First-principles data

| crystal | system | functional | remark | quadrupole coupling constant C_Q of ¹¹⁵In [MHz] |
|---|---|---|---|---|
| a-InGaZnO4 obtained at a quenching rate of 3 K ps⁻¹ | In atom (bonded to 5 O at 2.05 to 2.26 Å), defect-free, quenched sample 3 | HSE06 on r2SCAN geometries | such values missed their lab check, which had only other elements; a learned potential made the glass | 164 |